{"compound": "TaNb₆VSe₄", "space_group": "I4mm, #107", "method": "HSE06+D3(BJ)", "calculated band-gap energy [eV]": 0.0}
{"compound": "BaSiS₃", "space_group": "C2/m, #12", "method": "revM11", "calculated band-gap energy [eV]": 8.8}
{"compound": "CsTaOI₃Br", "space_group": "P1, #1", "method": "rVV10", "cell volume per atom [Å³ per atom]": 33}
{"compound": "CdPb5Se6", "space_group": "C2/m", "method": "DFT-PBEsol", "remark": "doubtful", "average high-frequency dielectric constant": 20.37, "long-wavelength index of refraction (isotropic average)": 4.513}